With DFT (r2SCAN), we obtain for a neutral Mg vacancy (site 3 of 3) in Mg5Ag4Zn (space group P4/mmm) (40-atom cell) an electronic DOS in a window of about ±0.4 eV centered on the Fermi energy of 0.268 states/eV per atom.
With r²SCAN-L, we obtain for Cu on the Cd site (Cu(Cd)) (site 1 of 3) in Hg3Cd3MgS7 (space group P1, No. 1) (1 in 6) (remark: doubtful: it includes the strain energy of another functional's geometry) a substitutional energy of 1.6 eV.
With DFT (LDA), we obtain for a neutral missing Sb atom (v(Sb)) in Mg2BaSb2 (space group I4/mmm, No. 139) (45-atom cell) (remark: doubtful) a net magnetic moment of the simulation cell (spin only) of 0.102 μ_B and a largest atomic spin magnetic moment of 0.002 μ_B.
Calculations on In on the Ti site (In(Ti)) in Pd3Ti2 (space group C2/m, No. 12) (1 in 12) with mBEEF (remark: doubtful: it includes the strain energy of another functional's geometry) yield a substitutional energy of 0.2 eV.
Calculations on Sb2WO6 (space group C2/m, No. 12) with DFT (PBEsol) yield a CBM effective mass of 0.93 m₀.
Calculations on Bi substituting for Ge in BaInAuGe2 (space group I4mm) (1 in 10) with rev-vdW-DF2 yield an electronic DOS in a window of about ±0.4 eV centered on the Fermi energy of 0.359 states/eV per atom.
Calculations on Rb substituting for Cs in CsH (space group P-6m2) (1 in 18) with DFT (r2SCAN) yield a lattice constant a of 4.300 Å, a lattice constant c of 3.923 Å, an average bond length at the dopant site (6 nearest neighbors) of 3.083 Å and a per-atom volume change ΔV/V0 of -0.946 %.
Calculations on the (010) surface of ZrRhAs (space group Pnma) (3.9 Å film) with DFT (PBEsol) yield an electronic DOS in a window of about ±0.2 eV centered on the Fermi energy of 0.799 states/eV per atom.